Calculated properties

initially bare Si(100), with buckled dimers (p(2×2)), then modified (added HBr: 3.4 per nm²), recoil ejection of SiBr from the surface, kick along the outward normal to the group SiBr as a whole, which has 3 Si-Si bonds to the surface and whose Si lies 2.07 Å below the highest atom, 1.18 nm² cell at 0 K | r2SCAN (remark: this method missed its lab check on differences between elements' cohesive energies) | energy cost of removing a neutral SiBr group with both fragment and surface held rigid 6.40 eV
initially bare TiN(100), with N replaced by O at 11.2 per nm², recoil ejection of O from the surface, T = 0 K, cell area A = 0.71 nm², outward recoil ⊥ surface, outermost O bound to 4 substrate Ti atoms | PBEsol on r2SCAN geometries (remark: not checked against measurements) | E_removal (neutral O to infinite separation, unrelaxed) 9.35 eV
AlN(0001), with OH on three in four of the top Al atoms and H2O on the rest, recoil ejection of Al(OH) from the surface, kick along the outward normal to the group Al(OH) as a whole, which has 3 Al-N bonds to the surface and whose Al lies 2.28 Å below the highest atom, 1.00 nm² cell at 0 K | r2SCAN (remark: not checked against measurements) | energy cost of removing a neutral Al(OH) group with both fragment and surface held rigid 9.81 eV
HfO2(-111) (monoclinic), bare then modified, O ⟶ 2 F at 3.1 nm⁻², recoil ejection of Hf from the surface, kick along the outward normal to Hf, 4 Hf-O and 3 Hf-F bonds to the surface, 1.78 Å below the highest atom, 1.31 nm² cell at 0 K | PBEsol on r2SCAN geometries (remark: not checked against measurements) | E_removal (neutral Hf to infinite separation, unrelaxed) 25.84 eV